Computed values

- t-ZrO2 (112) slab in vacuum (P42/nmc, 8 cation layers), indexed with a = 3.6 Å, b = 3.6 Å, c = 5.2 Å, 2 × (O → 2 F) per 37 Å² surface cell on each side: r2SCAN+rVV10 (remark: not checked against measurements; the k-mesh can miss a band edge) ionisation potential averaged over the two faces 9.51 eV, electron affinity E_vac − EC (avg. of both sides) 4.71 eV, calculated energy gap (counting any surface states) 4.80 eV
- a free-standing (010) film of 6 cation layers cut from polar orthorhombic (Pca21) HfO2, polar axis c, with 2 NH3 taken up on each face per 26 Å² cell: r2SCAN+rVV10 (remark: not checked against measurements; sensitive to the arrangement of H; the k-mesh can miss a band edge) ionisation potential averaged over the two faces 4.84 eV
- a free-standing (011) film of 7 cation layers cut from antipolar orthorhombic (Pbca) Hf0.5Zr0.5O2, indexed on a 10.0 × 5.2 × 5.1 Å cell, Hf and Zr in alternate planes, bare: r2SCAN+rVV10 (remark: not checked against measurements; the k-mesh can miss a band edge) ionisation energy I measured to the upper of the slab's two vacuum levels 6.68 eV, E_vac − E_VBM at the surface with the lower E_vac 6.65 eV, electron affinity of the surface with the higher vacuum level 2.42 eV, EA (lower-vacuum-level face) 2.38 eV, calculated energy gap (counting any surface states) 4.26 eV